Simulation summary

hybrid DFT (HSE06) predicts that As7 Ga6 In1 (space group R3m) (biaxially strained by -2.4% in the (0001) plane, cell otherwise fixed) has an average nearest-neighbor distance ⟨dNN⟩ of 2.434 angstrom, a distance from arsenic to the closest atom in its first coordination shell of 2.422 angstrom and a maximum distance from As to its first-shell neighbors of 2.605 angstrom.
DFT (r2SCAN) gives As2 Cd2 O7 (space group P-1) (in the unit cell of Mg2As2O7) an average nearest-neighbor distance ⟨dNN⟩ of 1.751 angstrom and a first-shell ⟨d⟩ at the Cd site of 2.233 angstrom.